A Zn atom (bonded to 4 O; 2.62 Å from the defect) at an O vacancy holding one H (charge +1; as H on metal; the missing O was bonded to 1 Ga and 3 Zn; nearest metals Zn at 1.8 Å, Zn at 1.9 Å, Zn at 2.6 Å, Ga at 3.0 Å and In at 3.4 Å) in a-InGaZnO4 was studied in r2SCAN meta-GGA (remark: such values missed their lab check; a learned potential made the glass), where its ⁶⁷Zn NQCC (C_Q) equals -22.6 MHz and its η (EFG) equals 0.89.